DFT results

[GGA-PBEsol] KBBF (KBe2BO3F2), neutral B vacancy, 36-atom supercell: M_tot per cell = 3 Bohr magnetons, largest single-site spin moment (m_max) = 0.796 Bohr magnetons
[r²SCAN] BeBr2 [Ibam, no. 72], neutral Br vacancy, 30-atom supercell: M_tot per cell = 1 Bohr magnetons, largest single-site spin moment (m_max) = 0.168 Bohr magnetons